Calculated properties

Formula & Functional & Result \\
\hline
O/Ru(0001) at +7% strain & r2SCAN (our DFT code) & E$_{ads}$(O) at 1/4 ML -3.25 eV; out-of-plane O vibration frequency at 1/4 monolayer 410 cm^-1 \\
O/W(110) (4 L O$_{2}$ at 200 K) & PET-MAD (a learned potential) & adsorption energy of the last O atoms added -4.42 eV; average O adsorption energy -4.77 eV \\
Ge hopping along Si³⁺-NH(for O)-Ge(for Si⁴⁺) at a Si(110)/SiO2 interface, model C (across 3: Si-O-Si 130°) at -2.5% strain & PET-MAD (a learned potential) & E$_{f}$ (relative to the atom in c-Si) 4.31 eV; total-energy change for the migration step -1.51 eV \\
selenium incorporated in the film on the silicon site surrounded by 5 titanium and 4 silicon atoms (site 10) in sample 24 of silicon contacted with amorphous Ti$_{0.50}$Si$_{0.50}$ & r2SCAN (VASP, relaxed) & E$_{seg}$ (bulk → site) -1.29 eV; Φ$_{Bn}$ shift -0.00621 eV; ΔV on dopant incorporation 4.74 Å³ \\